Simulation summary

Li2TaNbO6 (space group #5)
functional: GGA-PBEsol
conduction-band effective mass: 1.67 m0